orthorhombic P(010)/SnSe(100) [Pnma] / r2SCAN+rVV10 with HSE06 band edges / VBO (P relative to SnSe) 0.0864 eV / CBO (P relative to SnSe) -0.503 eV
cubic CaO(100)/cubic PbTe(100) / r2SCAN+rVV10 with HSE06 band edges / VBO (CaO relative to PbTe) -1.63 eV / CBO (CaO relative to PbTe) 3.30 eV
cubic GaAs(100)/tetragonal Cu2ZnSnSe4(001), fit 2 / r2SCAN+rVV10 with HSE06 band edges / VBO (GaAs relative to Cu2ZnSnSe4) 0.734 eV / CBO (GaAs relative to Cu2ZnSnSe4) 1.28 eV
orthorhombic SrCaGe(001)/orthorhombic SrCaSi(001) / r2SCAN+rVV10 with HSE06 band edges / VBO (SrCaGe relative to SrCaSi) 0.0788 eV / CBO (SrCaGe relative to SrCaSi) 0.0938 eV
tetragonal PbClF(001)/tetragonal AgIn5Se8(001) / r2SCAN+rVV10 with HSE06 band edges / VBO (PbClF relative to AgIn5Se8) -1.71 eV / CBO (PbClF relative to AgIn5Se8) 1.40 eV
cubic SrTiO3(110)/orthorhombic GeSe(001) / r2SCAN+rVV10 with HSE06 band edges / VBO (SrTiO3 relative to GeSe) -2.61 eV / CBO (SrTiO3 relative to GeSe) -0.608 eV
rhombohedral CrCl3(0001)/monoclinic MnPS3(001) / r2SCAN+rVV10 with HSE06 band edges / VBO (CrCl3 relative to MnPS3) -1.70 eV / CBO (CrCl3 relative to MnPS3) -0.774 eV
cubic Li2S(110)/orthorhombic BaMgF4(010) / r2SCAN+rVV10 with HSE06 band edges / VBO (Li2S relative to BaMgF4) 5.29 eV / CBO (Li2S relative to BaMgF4) 0.151 eV
I41/amd LuPO4(100) on R-3m KHoS2(0001) / r2SCAN+rVV10 with HSE06 band edges (remark: 4f levels left out) / VBO (LuPO4 relative to KHoS2) -6.12 eV / CBO (LuPO4 relative to KHoS2) -1.01 eV
Fm-3m KF(100) on P63mc GaN(10-10), fit 2 / r2SCAN+rVV10 with HSE06 band edges / VBO (KF relative to GaN) -4.08 eV / CBO (KF relative to GaN) 1.13 eV
I4/mmm CaO2(001) on P42/nmc ZrO2(001) / r2SCAN+rVV10 with HSE06 band edges / VBO (CaO2 relative to ZrO2) 1.28 eV / CBO (CaO2 relative to ZrO2) 0.698 eV
cubic SrTiO3(100)/orthorhombic Sb2Se3(100) / r2SCAN+rVV10 with HSE06 band edges / VBO (SrTiO3 relative to Sb2Se3) -1.41 eV / CBO (SrTiO3 relative to Sb2Se3) 0.581 eV
cubic NaF(100)/orthorhombic SrZnO2(100), fit 2 / r2SCAN+rVV10 with HSE06 band edges / VBO (NaF relative to SrZnO2) -3.75 eV / CBO (NaF relative to SrZnO2) 1.23 eV
Fd-3m Ge(100) on Im-3 IrP3(100) / r2SCAN+rVV10 with HSE06 band edges / VBO (Ge relative to IrP3) -0.630 eV / CBO (Ge relative to IrP3) -0.655 eV
I-42d ZnSnP2(110) on P-4m2 AlInP2(100) [zincblende (110)] / r2SCAN+rVV10 with HSE06 band edges / VBO (ZnSnP2 relative to AlInP2) 0.312 eV / CBO (ZnSnP2 relative to AlInP2) -0.158 eV
hexagonal MgTe(11-20)/tetragonal La2O2Te(102), fit 2 / r2SCAN+rVV10 with HSE06 band edges / VBO (MgTe relative to La2O2Te) -0.889 eV / CBO (MgTe relative to La2O2Te) -0.393 eV
orthorhombic NaAlF4(010)/TiO2(101) [I41/amd] / r2SCAN+rVV10 with HSE06 band edges / VBO (NaAlF4 relative to TiO2) -1.01 eV / CBO (NaAlF4 relative to TiO2) 4.69 eV
C2221 Y3TaO7(110) on P42/nmc ZrO2(101) / r2SCAN+rVV10 with HSE06 band edges / VBO (Y3TaO7 relative to ZrO2) 0.738 eV / CBO (Y3TaO7 relative to ZrO2) 0.111 eV
P212121 BaSiO3(001) on P21/c Ca3WO6(001) / r2SCAN+rVV10 with HSE06 band edges / VBO (BaSiO3 relative to Ca3WO6) -0.485 eV / CBO (BaSiO3 relative to Ca3WO6) 1.36 eV
Fm-3m NaF(100) on P4/nmm NdOCl(001) / r2SCAN+rVV10 with HSE06 band edges (remark: 4f levels left out) / VBO (NaF relative to NdOCl) -0.349 eV / CBO (NaF relative to NdOCl) 2.55 eV
Ia-3 Gd2O3(110) on F-43m GaP(110) / r2SCAN+rVV10 with HSE06 band edges (remark: 4f levels left out) / VBO (Gd2O3 relative to GaP) -2.85 eV / CBO (Gd2O3 relative to GaP) 0.328 eV
cubic NaCl(100)/cubic CaO(100) / r2SCAN+rVV10 with HSE06 band edges / VBO (NaCl relative to CaO) -1.85 eV / CBO (NaCl relative to CaO) -0.473 eV
hexagonal PbI2(0001) [4H polytype]/TiO2(112) [I41/amd] / r2SCAN+rVV10 with HSE06 band edges / VBO (PbI2 relative to TiO2) 2.07 eV / CBO (PbI2 relative to TiO2) 0.675 eV
R-3c LaAlO3(10-14) on Pm-3m SrTiO3(110) / r2SCAN+rVV10 with HSE06 band edges / VBO (LaAlO3 relative to SrTiO3) -0.149 eV / CBO (LaAlO3 relative to SrTiO3) 1.76 eV [measured: the interface of SrTiO3 with LaAlO3: valence band offset 0.35 eV (SrTiO3's edge is the higher, LaAlO3 film grown by molecular beam epitaxy on SrTiO3, core-level photoemission)]